* InScY₂N [P4/mmm]: DFT (PBEsol) (remark: doubtful: the cell and its end members may not have kept one structure) ΔH_mix relative to Sc₃InN (Pm3̄m) and Y₃InN (Pm3̄m) 20.11 meV per atom
* LaSc2Ga4 [Immm], (001) surface, 8.8 Å film: r2SCAN+SOC workfunction 3.27 eV